Within r2SCAN meta-GGA, Hf$_2$Ru$_3$Al (P4/mmm) (remark: metallic, and in good metals electrons carry most of the heat) is found to have a Pugh ratio (K/G) of 2.06, a longitudinal sound velocity of 5.37 km/s, a transverse wave speed c$_T$ of 2.91 km/s, an average elastic wave velocity v$_m$ of 3.25 km/s, a Debye characteristic temperature of 387 K and an amorphous limit of the lattice thermal conductivity of 0.99 W/(m K).
TmMn$_6$Ga$_2$Sn$_4$ (P6/mmm) was studied in r2SCAN meta-GGA (remark: metallic, and in good metals electrons carry most of the heat), where its Pugh ratio (K/G) equals 1.25, its longitudinal sound velocity equals 4.24 km/s, its transverse wave speed c$_T$ equals 2.64 km/s, its average elastic wave velocity v$_m$ equals 2.91 km/s, its Debye characteristic temperature equals 330 K and its amorphous limit of the lattice thermal conductivity equals 0.77 W/(m K).
Within r2SCAN meta-GGA, YAg$_6$Zn$_6$ (Immm) (remark: metallic, and in good metals electrons carry most of the heat) is found to have a Pugh ratio (K/G) of 3.32, a longitudinal sound velocity of 4.01 km/s, a transverse wave speed c$_T$ of 1.86 km/s, an average elastic wave velocity v$_m$ of 2.09 km/s, a Debye characteristic temperature of 244 K and an amorphous limit of the lattice thermal conductivity of 0.66 W/(m K).
C$_4$H$_5$ON$_2$I (P-1) was studied in r2SCAN+rVV10, where its Pugh ratio (K/G) equals 2.18, its longitudinal sound velocity equals 2.85 km/s, its transverse wave speed c$_T$ equals 1.52 km/s, its average elastic wave velocity v$_m$ equals 1.70 km/s, its Debye characteristic temperature equals 224 K and its amorphous limit of the lattice thermal conductivity equals 0.64 W/(m K).
rock-salt dysprosium phosphide was studied in r2SCAN meta-GGA (remark: metallic, and in good metals electrons carry most of the heat), where its Pugh ratio (K/G) equals 1.39, its longitudinal sound velocity equals 5.06 km/s, its transverse wave speed c$_T$ equals 3.07 km/s, its average elastic wave velocity v$_m$ equals 3.39 km/s, its Debye characteristic temperature equals 356 K and its amorphous limit of the lattice thermal conductivity equals 0.78 W/(m K).
Within r2SCAN meta-GGA, Na$_3$AgO$_2$ (Ibam) is found to have a Pugh ratio (K/G) of 1.86, a longitudinal sound velocity of 5.01 km/s, a transverse wave speed c$_T$ of 2.80 km/s, an average elastic wave velocity v$_m$ of 3.12 km/s, a Debye characteristic temperature of 382 K and an amorphous limit of the lattice thermal conductivity of 1.0 W/(m K).
calcium acetylide-III (C2/m) was studied in r2SCAN meta-GGA, where its Pugh ratio (K/G) equals 3.86, its longitudinal sound velocity equals 6.02 km/s, its transverse wave speed c$_T$ equals 2.64 km/s, its average elastic wave velocity v$_m$ equals 2.98 km/s, its Debye characteristic temperature equals 351 K and its amorphous limit of the lattice thermal conductivity equals 0.98 W/(m K).
Sc$_8$AsSe$_4$S$_3$ (R-3m) was studied in r2SCAN meta-GGA (remark: metallic, and in good metals electrons carry most of the heat), where its Pugh ratio (K/G) equals 1.74, its longitudinal sound velocity equals 6.02 km/s, its transverse wave speed c$_T$ equals 3.44 km/s, its average elastic wave velocity v$_m$ equals 3.82 km/s, its Debye characteristic temperature equals 423 K and its amorphous limit of the lattice thermal conductivity equals 0.99 W/(m K).